Crystal, System, Functional, Remark, log10 of the reaction rate per free site (s⁻¹) from the gas at 1 Torr and 150 °C, log10 of the reaction rate per free site (s⁻¹) from the gas at 1 Torr and 250 °C, log10 of the reaction rate per free site (s⁻¹) from the gas at 1 Torr and 350 °C, log10 of the kinetic constant in s⁻¹ for the adsorbed molecule passing over the barrier at 150 °C, log10 of the kinetic constant in s⁻¹ for the adsorbed molecule passing over the barrier at 250 °C, log10 of the kinetic constant in s⁻¹ for the adsorbed molecule passing over the barrier at 350 °C
amorphous SiO2 with 4.1 F per nm², "ligand transfer F* + SiCl4 → Cl* + SiFCl3, which hands Cl to a top Si atom (originally bonded to 3 O and 1 F), 1.45 nm² cell", transition-state theory on HSE06-D3(BJ)//r2SCAN+rVV10, r2SCAN+rVV10 missed its lab check on barriers; one patch of a glass that a learned potential made, -18.4, -14.7, -12.1, -14.5, -9.4, -6.0